crystal  system  functional  remark  result
amorphous InGaZnO4 (cooled at 270 K/ps)  O atom (neighbours Ga at 1.85 Å (which has 4 O), Zn at 1.91 Å (4 O), Zn at 1.97 Å (4 O)), defect-free, quenched sample 1, 1 eV broadening, energy scale calibrated to ZnO's measured peak  r2SCAN with a full core hole  such values missed their lab check; a learned potential made the glass  O K-edge XANES onset energy at σ = 0.25 Mb 531.71 eV; O K-edge XAS centroid (528–548 eV) 538.40 eV; O K-edge XAS peak position (1st of 2 peaks) 535.6 eV; O K-edge photoabsorption peak location (no. 2 of 2) 540.8 eV
wz-Al0.75Sc0.25N:Mg,Si with 2.08% Mg and 2.08% Si as percentages of all cation sites  no applied stress, one SQS realization with cell contents Al34Sc12SiMgN48, uniformly poled (one domain)  DFT-LDA  not checked against measurements  33 component of the piezoelectric stress tensor e 2.41 C/m²; 31 component of the piezoelectric stress tensor e -0.76 C/m²; 15 component of the piezoelectric stress tensor e -0.31 C/m²; effective thin-film piezoelectric coefficient e31,f -2.15 C/m²
three-Hf-backed O dangling-bond trap near the amorphous HfO2/single-layer MoS2 interface  1.8 Å into the amorphous HfO2 from interface 1, total charge 0, reaction: O-H + H′2 → O-H′ + HH′  r2SCAN+rVV10  one path at one site in one model; not checked against measurements  relative energy of the initial configuration (zero: neutral passivated defect alone + gaseous H2) 0.17 eV; E(TS) w.r.t. isolated passivated site (q = 0) + gas-phase H2 1.10 eV; final-state energy relative to the isolated neutral passivated site and gas-phase H2 0.24 eV
N2H4 adsorbate on monoclinic HfO2(001) bearing 7.6 bridging F per nm² from fluorination  molecular adsorbate, areal density 0.95 nm⁻²  rev-vdW-DF2//r2SCAN+rVV10  not checked against measurements; one of several forms of this termination; the surface is metastable, as it has a lower form  E_ads (negative for stable adsorption) -1.93 eV